Computed values

At the r2SCAN+rVV10 level, a rearranged configuration of clean monoclinic HfO2(001) after F-for-O substitution (8.5 O nm⁻², 2 F per O) (surface area of 1.05 nm² per cell) (remark: a rebuilt layer, which a real surface needn't reach; from a provisional projection) shows a mean F-Hf ICOHP (added F bonded to 2 Hf) of -4.35 eV and a mean F-Hf bond order ICOBI (added F bonded to 2 Hf) of 0.44.